Crystal & Space group & System & Theory & Remark & Result \\
\hline
SnVS$_2$Se$_2$ & - & nanosheet, uniaxial strain ε$_{yy}$ = +1.5%, y in-plane and ⊥ shortest lattice vector & DFT (PBE) & - & in-plane transverse strain -0.328 % \\
CuAu-ordered InCuS$_2$ & P$\bar{4}$m2 & uniaxial strain ∥ [100]: +2% & PET-OMAD-S (machine-learned potential) & - & strain-induced change in total energy 1.915 meV/atom; tension-positive uniaxial stress 1.495 GPa \\
PdNiCo2Sn4 & P-3m1 & - & DFT (PBE) & - & density of states within about 0.2 eV of the Fermi energy 0.593 states/eV per atom \\
Au2S & Pn-3m & - & PET-MAD-S 1.6 (machine-learned potential) & without LO-TO splitting & ω$_{max}$(Γ) 368 cm^-1 \\